Simulation summary

r2SCAN+rVV10 gives half-Heusler LiMgN(110) surface (thickness t = 5.3 Å) an electron affinity of 3.01 eV.
MVS gives ordered In₀.₂₅Al₀.₇₅N(112̄0) surface (space group R3m) (thickness t = 8.0 Å) an electron affinity of 3.41 eV.
TASK predicts that an isolated sheet of PbAt₂ (space group R3̄m) (3-layer) has an electron affinity of 3.00 eV.
HISS gives TlTaSe₃(001) surface (space group Pnma) (thickness t = 7.4 Å) an electron affinity of 4.56 eV.